DFT results

| Formula | Case | Method | Remark | log10 of the bimolecular rate constant in cm³/(molecule·s) at 100 °C (high-pressure limit) | log10 of the bimolecular rate constant in cm³/(molecule·s) at 200 °C (high-pressure limit) | log10 of the bimolecular rate constant in cm³/(molecule·s) at 300 °C (high-pressure limit) | log10 of the bimolecular rate constant in cm³/(molecule·s) at 400 °C (high-pressure limit) |
|---|---|---|---|---|---|---|---|
| gas-phase protolysis Pt(MeCp)(CH3)3 + CH3OH → Pt(CH3O)(CH3)3 + MeCpH | MeCpH: 1-methylcyclopentadiene | transition-state theory with Eckart tunneling on PW6B95-D3(BJ)//ωB97X-D3(BJ) | the same calculation in ωB97M-V missed its lab check on rates | -28.9 | -25.6 | -23.8 | -22.4 |
| gas-phase ligand exchange via proton transfer NbF₅ + HN(CH₃)₂ → Nb(N(CH₃)₂)F₄ + HF | - | transition-state theory with Eckart tunneling on CCSD(T)//ωB97X-D3(BJ) | the same calculation in ωB97M-V missed its lab check on rates; the pair may be trapped as a complex; its basis overbinds saddles with such heavy atoms, so the barrier is probably too low | -17.6 | -16.8 | -16.1 | -15.7 |
| SiH₂I₂ + HCOOH → SiH₂IOCHO + HI (gas-phase protonolysis) | - | transition-state theory with Eckart tunneling on r2SCAN-D4//ωB97X-D3(BJ) | the same calculation in ωB97M-V missed its lab check on rates | -23.0 | -21.3 | -20.1 | -19.2 |
| the gas-phase reaction Hf(MeCp)2(CH3)2 + SiH3NHSiH3 → Hf(N(SiH3)2)(MeCp)2(CH3) + CH4 | second reactant: a molecular model of an imide bridge; surface modeled: silicon nitride | transition-state theory with Eckart tunneling on r2SCAN-D4//ωB97X-D3(BJ) | not checked against measurements | -25.0 | -23.5 | -22.4 | -21.6 |
| gas-phase ligand exchange Pt(CH3)2(cod) + BH3 → PtH(CH3)(cod) + BH2CH3 | cod: 1,5-cyclooctadiene | transition-state theory with Eckart tunneling on PW6B95-D3(BJ)//ωB97X-D3(BJ) | not checked against measurements; overstated, as the saddle lies below the reactants | -12.0 | -12.3 | -12.5 | -12.7 |
| In(CH₃)₃ + SiH₂Cl₂ → In(SiHCl₂)(CH₃)₂ + CH₄ (silylation, gas phase) | - | transition-state theory with Eckart tunneling on CCSD(T)//ωB97X-D3(BJ) | not checked against measurements; its basis overbinds saddles with such heavy atoms, so the barrier is probably too low | -33.9 | -30.1 | -27.4 | -25.6 |
| the gas-phase silylation MoO2Cl2 + Si2Cl6 → MoO2(SiCl3)Cl + SiCl4 | - | transition-state theory with Eckart tunneling on PBE0-D3(BJ)//ωB97X-D3(BJ) | not checked against measurements | -46.7 | -40.2 | -35.9 | -32.8 |
| gas-phase ligand exchange Ru(acac)2(CO)2 + SiH2Cl2 → Ru(acac)Cl(CO)2 + SiH2ClOC(CH3)(CHC(CH3)(O)) | acac: acetylacetonate | transition-state theory with Eckart tunneling on ωB97M-V//ωB97X-D3(BJ) (ωB97X-V for some structures) | not checked against measurements | -26.6 | -24.2 | -22.7 | -21.6 |
| gas-phase formation of TiCl₄ and SiH₂ClCH₃ from Ti(CH₃)Cl₃ and SiH₂Cl₂ via ligand exchange | - | transition-state theory with Eckart tunneling on r2SCAN-D4//ωB97X-D3(BJ) | not checked against measurements | -30.5 | -27.5 | -25.5 | -24.0 |
| the gas-phase reaction Ru(C2H5)Cp(CO)2 + Si(NH2)4 → Ru(NHSi(NH2)3)(C2H5)(CO)2 + CpH | second reactant: a molecular model of an amino group; surface modeled: silicon nitride | transition-state theory with Eckart tunneling on PBE0-D3(BJ)//ωB97X-D3(BJ) | not checked against measurements; another of the model's groups binds in the highest saddle, which may lie too low | -28.0 | -25.6 | -24.0 | -22.8 |
| gas-phase protolysis Ir(acac)(CO)2 + HN(CH3)2 → Ir(N(CH3)2)(CO)2 + Hacac | Hacac: acetylacetone (enol), acac: acetylacetonate | transition-state theory with Eckart tunneling on PBE0-D3(BJ)//ωB97X-D3(BJ) | the same calculation in ωB97M-V missed its lab check on rates; a lower saddle may exist | -27.2 | -24.6 | -22.8 | -21.6 |
| gas-phase reaction Al(CH3)3 + cyclo[OSiH2OSiH2] → Al(OSiH2OSiH2CH3)(CH3)2 | second reactant: a molecular model of a siloxane ring of two Si; surface modeled: silica | transition-state theory with Eckart tunneling on r2SCAN-D4//ωB97X-D3(BJ) | not checked against measurements; overstated, as the saddle lies below the reactants | -9.5 | -9.4 | -9.6 | -10.0 |